First-principles data

Within HSE06 with spin-orbit coupling where it matters, over all directions, CdSb$_{2}$F$_{8}$ in C2/m is found to have an effective mass of electrons of 1.25 m0.